Calculated properties

hydroxylated α-Al2O3(0001) slab bearing 15.3 bridging OH per square nanometer of surface, band of the antisymmetric Mo-O stretch of O bonded to two Al and Mo (mixed with the skeletal bend at Al bonded to six O; one mode per cell) at the reacting site before the step O-H* + (O)2MoF4* → (O)3MoF3* + HF (earlier: MoF6 binds at O-H and loses F as HF, then the grafted group loses F as HF to another O-H), cell area 1.4 nm²
functional: rev-vdW-DF2
average bond length for the stretching mode: 1.858 Å

α-quartz SiO2(10-10) slab with vicinal silanols at 7.6 per nm², band of the O-H stretch of hydrogen-bonded OH bonded to Hf and Si (the lower in wavenumber of 2 such; one mode per cell) at the reacting site after the step O-H* + HfCl4 → O-HfCl3* + HCl, cell area 1.3 nm²
functional: r2SCAN+rVV10
remark: the product may have lower forms
average bond length for the stretching mode: 0.985 Å
longitudinal Cartesian force constant between the bonded atoms: 39.1 eV/Å²
H···O hydrogen bond distance: 1.82 Å

clean Ru(0001) surface, band of the symmetric Ru-C stretch of CH3 bonded to three Ru (2 modes per cell) at the reacting site before the step AlMe2* → AlMe* + Me* (earlier: AlMe3 monomer dissociates at its bond to Me), cell area 1.0 nm²
functional: PBEsol
remark: one Me had left the Al atom beforehand, which the equation doesn't show; other bonds also changed, which the equation doesn't show
average bond length for the stretching mode: 2.235 Å

amorphous Si3N4 with 4.3 NH2 and 4.3 NH per nm², band of the N-H stretch of weakly hydrogen-bonded NH bonded to two Si (one mode per cell) at the reacting site after the step N-H* + Hf(NMe2)4 → N-Hf(NMe2)3* + HNMe2, 1.2 nm² cell
functional: r2SCAN+rVV10
remark: one small patch, and a learned potential made the glass; the product may have lower forms
average bond length for the stretching mode: 1.008 Å
longitudinal Cartesian force constant between the bonded atoms: 43.2 eV/Å²
H···C hydrogen bond distance: 2.53 Å

amorphous InGaZnO4 with 6.9 OH/nm², band of the O-H stretch of weakly hydrogen-bonded OH bonded to two Zn (one mode per cell) at the reacting site after the step O-H* + O-MoO2Cl* → (O)2MoO2* + HCl (earlier: MoO2Cl2 binds at O-H and loses Cl as HCl), cell area 1.2 nm²
functional: PBEsol
remark: one small patch, and a learned potential made the glass; the product may have lower forms
average bond length for the stretching mode: 0.975 Å

clean Mo(110) surface, band of the symmetric Mo-C stretch of CH3 bonded to three Mo (mixed with the rock of CH3 bonded to three Mo; one mode per cell) at the reacting site after the step GaMe3 → GaMe2* + Me*, cell area 1.1 nm²
functional: r2SCAN+rVV10
remark: the product may have lower forms
average bond length for the stretching mode: 2.360 Å
longitudinal Cartesian force constant between the bonded atoms: 3.4 eV/Å²
fraction of the band's vibrational character from the assigned motion: 77 %